First-principles data

crystal; space group; case; functional; vacuum work function [eV]; observed
rhombohedral Zr₂₁Si₆C₆N₂₂ (0001) surface; R3̄m; -; r2SCAN meta-GGA; 5.56; -
rhombohedral Sr₂Pt₆Si (202̄5) surface; R3̄m; -; r2SCAN meta-GGA; 4.07; -
orthorhombic SrCa₂Ru₂O₇ (1 0 0) surface; Cmc2₁; -; r2SCAN+rVV10; 2.69; -
trigonal Zn₄HfTe₆ (0001) surface; P3̄m1; -; r2SCAN meta-GGA; 6.16; -
TaSiSb; P4/nmm; (001) surface; r2SCAN meta-GGA; 5.01; -
trigonal ScTe₂ (0001) surface; P3̄m1; -; rVV10; 5.81; -
orthorhombic Ag₃Sn (0 1 0) surface; -; -; RPBE; 4.07; -
orthorhombic Cu₂NiAl (0 1 2) surface; Pmma; no spin; r2SCAN meta-GGA; 4.61; -
NiBe; Pm-3m; (210) surface; r2SCAN meta-GGA; 4.64; -
Pt2PdSi; Pnma; (110) surface; r2SCAN meta-GGA; 5.28; -
AlB2-type HfB2; P6/mmm; (11-22) surface; r2SCAN meta-GGA; 3.92; HfB2 (P6/mmm): work function = 3.85 eV
La2Ni3Ge5; Ibam; (010) surface, no spin; r2SCAN meta-GGA; 3.99; -
trigonal SrZr₂CN₂ (011̄6) surface; P3̄m1; -; r2SCAN meta-GGA; 2.63; -
B2 iron monosilicide (2 1 1) surface; -; no spin; DFT (PBEsol); 4.90; -
cubic Ta (tantalum metal); Im3̄m; (1 0 0) slab; r2SCAN+rVV10; 3.91; work function = 4.1 eV (single crystal, (100) face, recommended from several methods)
tetragonal ZrZnAl₂ (2 1 2) surface; P4/mmm; -; r2SCAN meta-GGA; 4.14; -
rhombohedral Cs₂AuH₂ (101̄4) surface; R3̄m; -; r2SCAN+rVV10; 1.92; -
monoclinic Ac₄Cu₂Te₃ (1 0 1̄) surface; C2/m; -; r2SCAN meta-GGA; 2.84; -
Lu3C2; C2/m; (10-1) surface; r2SCAN meta-GGA; 2.95; -
LiCr4N5; P-1; (1-22) surface; r2SCAN meta-GGA; 4.30; -
tetragonal Mg₄Ag₃Tl (0 0 1) surface; P4/mmm; another cut; r2SCAN meta-GGA; 4.02; -
tetragonal LuIr₂Ge₂ (1 1 2) surface; P4/nmm; -; r2SCAN meta-GGA; 4.39; -
Ta2WC3; Pnma; (102) surface; r2SCAN meta-GGA; 4.32; -
rhombohedral Sc₅N₄ (101̄7) surface; R3̄m; -; r2SCAN meta-GGA; 2.83; -